r2SCAN+rVV10 on rescaled rev-vdW-DF2 geometries predicts that H migration toward the Al/Ir-terminated (110) face of IrAl from just beneath it (2.0 H atoms/nm², from its most stable site 2.15 to 4.3 Å deep to that up to 2.15 Å deep) (remark: not checked against measurements) has an overall barrier height excluding zero-point energy of 0.28 eV. r2SCAN+rVV10 gives the reaction C2H3O2* → C2H3O* + O* at a full inhibitor layer of acetic acid (bound by AcOH → C2H3O2* + ½ H2; 7.6 per nm²) on clean ruthenium (0001) surface (1.57 nm² cell) (remark: this method missed its lab check on layers' densities and losses; other bonds change too; the products may lie far above their lowest places) a reaction energy with products adsorbed of 2.07 eV. HSE06 ΔSCF on r2SCAN geometries predicts that Hg on In's site in bixbyite In2O3 (Ia-3) (charge -1, on the In site with 6 O at 2.13 to 2.23 Å, atom: O with 3 In at 2.09 to 2.17 Å and 1 Hg at 2.41 Å, 2.4 Å from the defect) (remark: such values missed their lab check) has an O 1s core-electron binding energy shift (ΔCEBE) relative to the pristine lattice of -0.71 eV. harmonic free energies on rev-vdW-DF2 predicts that iodine adatom layer on the Ti₅Si₃(0001) surface exposing both silicon and titanium (1.44 nm² cell) (remark: not checked against measurements; rough, and ignores reactions) has a θ_eq(200 °C, 10 Pa I2) of 6.3 per nm², a θ_eq(300 °C, 10 Pa I2) of 6.3 per nm² and a θ_eq(400 °C, 10 Pa I2) of 6.3 per nm². transition-state theory on optB88-vdW//r2SCAN+rVV10 predicts that the reaction O-[C3H9Si]* + AlMe3 → O-AlMe2* + [C3H9Si]Me (AlMe3 = trimethylaluminium) at a full inhibitor layer of (dimethylamino)trimethylsilane (bound by SiMe3(NMe2) + H* → SiC3H9* + C2H7N; 2.8 per nm²) on a-SiO₂ slab with 4.1 surface OH per nm² (1.45 nm² cell, gas at 10 Pa) (remark: not checked against measurements; one patch of a glass that a learned potential made; the slab has a lower form; with estimated vibrations) has a base-10 logarithm of the unimolecular rate constant from the adsorbed state in s⁻¹ at 250 °C of -8.0. rev-vdW-DF2 gives CH₃CH₂CH₃* dissociation to CH₃CH₂CH₂* + H* at the (111) surface of molybdenum (remark: not checked against measurements) a reaction energy with each species adsorbed separately of -0.34 eV. LAK on r2SCAN geometries predicts that an O atom (bonded to 2 In, 1 Ga and 1 Zn; 2.43 Å from the defect) at an O vacancy holding one H (charge +1; as H on metal; the missing O was bonded to 1 Ga and 2 Zn; nearest metals Ga at 1.8 Å, Zn at 2.0 Å, Zn at 2.3 Å, Zn at 2.9 Å and Zn at 3.2 Å) in amorphous mixed oxide of indium, gallium and zinc in the atomic proportions 5:1:3 (remark: such values missed their lab check; a learned potential made the glass) has a ¹⁷O C_Q of -2.72 MHz. rev-vdW-DF2//r2SCAN+rVV10 gives the reaction Mo(cht)(CO)3 → C10H7MoO3* + H* (by C-H scission; Mo(cht)(CO)3 = tricarbonyl(cycloheptatriene)molybdenum) at a full inhibitor layer of bis(dimethylamino)dimethylsilane (bound by SiMe2(NMe2)2 → SiC4H12N* + C2H6N*; 1.3 per nm²) on clean tungsten (110) surface (1.48 nm² cell) (remark: not checked against measurements; the inhibitors move aside, over an unknown barrier) a ΔE_r for forming the adsorbed products from the non-interacting reactants of -0.41 eV. ωB97X-D3(BJ) gives gaseous SiCl3(O2CH)⁻ (doublet, anion of: trichloro(formato)silane) a shortest center-to-ligand Si-Cl distance of 2.117 Å, a longest Si(center)–Cl(ligand) distance of 2.263 Å, a shortest center-to-ligand Si-O distance of 1.708 Å, a longest Si(center)–O(ligand) distance of 3.825 Å, a smallest chlorine–silicon–chlorine angle of 97 deg and a maximum Cl–Si–Cl valence angle of 159 deg. ωB97X-D3(BJ) predicts that the transition state of the gas-phase silylation WH2Cp2 + SiH4 → WH(SiH3)Cp2 + H2 (singlet path) has a W···H separation in the bond undergoing cleavage of 1.84 Å, a W-H Mayer bond order (breaking bond) of 0.45, a H···Si separation in the bond undergoing cleavage of 1.75 Å, a H-Si Mayer bond order (breaking bond) of 0.55, an incipient W–Si bond distance of 2.65 Å and a MBO of the forming W–Si bond of 0.72. collision-limit rate theory on CCSD(T)//ωB97X-D3(BJ) gives the gas-phase ligand exchange Al(CH3)2Cl + AlH3 → AlH(CH3)2 + AlH2Cl (remark: not checked against measurements; no saddle was found, and the real rate may be far lower; the pair may be trapped as a complex) a log10 k_∞ at 100 °C (upper limit, k_∞ in cm³ molecule⁻¹ s⁻¹) of -10.0, a log10 k_∞ at 200 °C (upper limit, k_∞ in cm³ molecule⁻¹ s⁻¹) of -9.8, a log10 k_∞ at 300 °C (upper limit, k_∞ in cm³ molecule⁻¹ s⁻¹) of -9.6 and a log10 k_∞ at 400 °C (upper limit, k_∞ in cm³ molecule⁻¹ s⁻¹) of -9.5. ωB97M-V/SMD//B3LYP-D4 predicts that the aqueous cleavage of the Si-C bond of Si(OH)3-CH3 (a cluster model of a low-k organosilicate) by water (3 further explicit waters, in pure water, a second alternative to the lowest path found, dissociative path) (remark: this method missed its lab check) has a largest free energy barrier at 25 °C measured from the reactants or any preceding minimum of 209.3 kJ/mol. HSE06-D3(BJ)//r2SCAN+rVV10 predicts that the reaction N-H* + MoF6 → N-MoF5* + HF on AlN(0001) with 3/4 ML NH₂ and 1/4 ML NH₃ on the top-layer Al atoms (1.00 nm² cell) (remark: r2SCAN+rVV10 missed its lab check on barriers; a lower path may exist; a proton moves first, over the path's highest saddle; the polar slab has an unscreened field) has a transition-state energy of a proton's move on adsorption (relative to the separated reactants) of 0.18 eV. rev-vdW-DF2//r2SCAN+rVV10 predicts that the reaction O-H* + W(NtBu)2(NMe2)2 → O-W(NtBu)2(NMe2)* + HNMe2 (first ligand exchange) on hydroxylated α-Al₂O₃(0001) with 15.3 bridging OH/nm² (1.37 nm² cell) (remark: not checked against measurements) has an adsorption energy prior to reaction, negative for binding of -0.83 eV and a reaction energy from separated reactants to separated products, best site found of -1.28 eV. DFT-r2SCAN predicts that AlN in the zinc blende structure with hafnium occupying 4.17% of the cation sites and carbon 4.17% of the anion sites (stress-free, one quasi-random Al46Hf2C2N46 cell) (remark: not checked against measurements) has an a-axis lattice constant of 4.403 Å. DFT-HSE06 gives a Ruᵢ center in m-HfO₂ (charge +3, spin 1/2, about Ci symmetry) a total net spin on hafnium atoms of 0.00 electrons, a total net spin on oxygen atoms of 0.20 electrons and a total net spin on ruthenium atoms of 0.80 electrons.